{"compound": "zirconium trialuminide (Al₃Zr)", "space_group": "I4/mmm, no. 139", "system": "Al vacancy, Al on 4d in the ideal crystal, tetragonal D0_23 polymorph", "method": "r2SCAN", "point-defect relaxation volume from a 200-site supercell calculation [Å³]": 0.0, "minimum distance between the vacant lattice site and Al [Å]": 2.79}
{"compound": "3C-silicon carbide", "system": "Ta on the Si site, most favourable atomic arrangement for each defect charge", "method": "DD-r2SCAN", "remark": "not checked against measurements", "relaxation volume ΔV_rel of the +1 charge state, Fermi energy at the valence band edge [Å³]": 7.4, "relaxation volume ΔV_rel of the +1 charge state, Fermi energy at the conduction band edge [Å³]": 7.1, "dE_f/dε_∥ ((001) biaxial strain, tension positive, charge state +1, E_F = E_VBM) [meV/%]": -145, "formation energy change per unit tensile strain under [110] uniaxial stress, q = +1, E_F at the valence band maximum [meV/%]": -77}
{"compound": "W", "space_group": "Im-3m", "system": "Ag on W's site next to a vacancy of W, in the lowest form on its migration path", "method": "RPBE", "remark": "the same calculation in PBEsol missed its lab check", "trace of the relaxation volume tensor [Å³]": -4.5}
{"compound": "germanium (Ge)", "space_group": "Fd3̄m, no. 227", "system": "Ga replacing Ge at the coherent twin interface with (111) twin plane, defect charge 0, associated charge carrier included, high-doping limit", "method": "r2SCAN (VASP)", "V_rel (far from the fault) [Å³]": 0.2}
{"compound": "Rh", "space_group": "Fm-3m", "system": "Ti on Rh's site", "method": "PBEsol", "remark": "this method missed its lab check", "trace of the relaxation volume tensor [Å³]": 1.0, "biaxial strain coefficient of the formation energy, (111) plane, tensile strain positive [meV/%]": -28, "∂E_form/∂ε for [100] uniaxial loading with free lateral relaxation, tensile strain positive [meV/%]": -7}
{"compound": "baddeleyite (zirconia)", "system": "C on the O site complexed with C on the O site, most favourable atomic arrangement for each defect charge", "method": "HSE06", "remark": "not checked against measurements", "relaxation volume ΔV_rel of the +1 charge state, Fermi energy at the valence band edge [Å³]": 2.4, "relaxation volume ΔV_rel of the +1 charge state, Fermi energy at the conduction band edge [Å³]": 1.8}
{"compound": "wurtzite aluminum nitride", "space_group": "P6₃mc, no. 186", "system": "B on the Al site complexed with O on the N site, most favourable atomic arrangement for each defect charge", "method": "DD-r2SCAN", "remark": "not checked against measurements", "relaxation volume ΔV_rel of the +1 charge state, Fermi energy at the valence band edge [Å³]": -7.1, "relaxation volume ΔV_rel of the +1 charge state, Fermi energy at the conduction band edge [Å³]": -0.1, "dE_f/dε_∥ ((001) biaxial strain, tension positive, charge state +1, E_F = E_VBM) [meV/%]": 199, "strain derivative of the defect formation energy for uniaxial stress along [100] (tensile strain positive), charge state +1, E_F at the VBM, minimum over defect orientations [meV/%]": 32, "maximum strain derivative of the defect formation energy over orientations, uniaxial tension along [100], charge state +1, Fermi level at the VBM [meV/%]": 148}
{"compound": "Rh₂Si", "space_group": "Pnma, no. 62", "system": "Si self-interstitial, (Si-Si)_Si split interstitial, lowest-energy form found", "method": "r2SCAN", "point-defect relaxation volume from a 96-site supercell calculation [Å³]": 16.9}
{"compound": "β-silicon nitride", "system": "Cr in an interstitial position, at the lowest point of the migration energy curve", "method": "HSE06", "remark": "not checked against measurements", "relaxation volume ΔV_rel of the +1 charge state, Fermi energy at the valence band edge [Å³]": 3.2, "relaxation volume ΔV_rel of the +1 charge state, Fermi energy at the conduction band edge [Å³]": 5.4}
{"compound": "zinc blende Si₀.₅Ge₀.₅", "system": "Cu on the Si site, alloy with ordered site occupancies, energetically preferred defect structure taken separately for each charge", "method": "DD-r2SCAN", "remark": "the spin is unsure; not checked against measurements", "relaxation volume ΔV_rel of the -1 charge state, Fermi energy at the valence band edge [Å³]": -2.3, "relaxation volume ΔV_rel of the -1 charge state, Fermi energy at the conduction band edge [Å³]": 0.4, "(dE_f/dε_∥)_min over orientations, (001) biaxial strain, tension positive, q = -1, E_F = E_VBM [meV/%]": -121, "largest (most positive) strain derivative of the formation energy among defect orientations, (001) biaxial tension, charge state -1, Fermi level at the valence band maximum [meV/%]": 85, "strain derivative of the defect formation energy for uniaxial stress along [110] (tensile strain positive), charge state -1, E_F at the VBM, minimum over defect orientations [meV/%]": -59, "maximum strain derivative of the defect formation energy over orientations, uniaxial tension along [110], charge state -1, Fermi level at the VBM [meV/%]": 41}
{"compound": "diamond cubic Si", "space_group": "Fd-3m", "system": "interstitial H next to interstitial O, in its lowest form at each charge", "method": "HSE06", "relaxation volume ΔV_rel of the +1 charge state, Fermi energy at the valence band edge [Å³]": 17.0, "relaxation volume ΔV_rel of the +1 charge state, Fermi energy at the conduction band edge [Å³]": 14.1, "(dE_f/dε_∥)_min over orientations, (001) biaxial strain, tension positive, q = +1, E_F = E_VBM [meV/%]": -134, "largest (most positive) strain derivative of the formation energy among defect orientations, (001) biaxial tension, charge state +1, Fermi level at the valence band maximum [meV/%]": -125, "strain derivative of the defect formation energy for uniaxial stress along [110] (tensile strain positive), charge state +1, E_F at the VBM, minimum over defect orientations [meV/%]": -103, "maximum strain derivative of the defect formation energy over orientations, uniaxial tension along [110], charge state +1, Fermi level at the VBM [meV/%]": -13}
{"compound": "tantalum (Ta)", "space_group": "Im3̄m, no. 229", "system": "substitutional Re impurity", "method": "r2SCAN", "point-defect relaxation volume from a 216-site supercell calculation [Å³]": -4.4, "distance from the point-defect atom to the closest tantalum atom [Å]": 2.79, "Bader net charge of the rhenium atom forming the defect [e]": -1.56}